- rhombohedral Ga5Al2P2As5 (space group No. 160): MACE-MPA-0 (machine-learned potential) E_form -0.4 eV per atom
- tetragonal Pb3SnRu2O9 (lead tin ruthenium oxide) (space group No. 123): MACE-MPA-0 (machine-learned potential) E_form -1.2 eV per atom
- Ti4In2SiO (space group P-3m1): MACE-MPA-0 (machine-learned potential) E_form -0.8 eV per atom
- orthorhombic intermetallic TaVW2 (space group No. 47): SevenNet-0 (machine-learned potential) E_form -0.2 eV per atom
- GaAlNP (space group P3m1): DFT (PBE) E_form -0.4 eV per atom
- monoclinic CoNiGeSi (space group No. 6): MACE-MPA-0 (machine-learned potential) E_form -0.4 eV per atom
- Cd2PI (space group R3m): PBE+D3(BJ) E_form -0.3 eV per atom
- monoclinic Pt2SSe3 (space group No. 10): DFT-LDA E_form -0.4 eV per atom